Simulation summary

## RbAlCl$_4$ [Pnma, orthorhombic]
DD-r²SCANH with spin-orbit coupling results
calculated energy band gap: 9.16 eV

## KPbSb [P63/mmc]
r²SCAN results
atomic volume: 32.7 A^3/atom

## Cu$_3$Fe$_2$AlO$_6$ [C2/m, monoclinic]
r²SCAN results
mass density: 5.43 g/cm3
decomposition energy ΔE$_d$ (compound minus competing phases): 26 meV atom⁻¹
cohesive energy per atom: 5.04 eV per atom

## NaAgMnTe$_2$ [Fdd2, orthorhombic]
r²SCAN results
maximum altermagnetic splitting ΔE$_{max}$: 0.33 eV
mean altermagnetic band splitting: 0.075 eV
energy by which the lowest altermagnetic ordering is favored over its best non-AM competitor: 17.1 meV per magnetic atom